[HSE06 on r2SCAN geometries] a-InGaZnO4 model prepared by cooling at 270 K/ps, O atom (bonded to 2 In and 1 Zn; 3.63 Å from the defect) at an O vacancy (charge +2; the missing O was bonded to 2 In and 1 Ga; nearest metals Ga at 1.9 Å, In at 2.4 Å, In at 2.6 Å, Ga at 3.5 Å and Ga at 3.5 Å) (remark: such values missed their lab check; a learned potential made the glass): quadrupole coupling C_Q of ¹⁷O = 5.48 MHz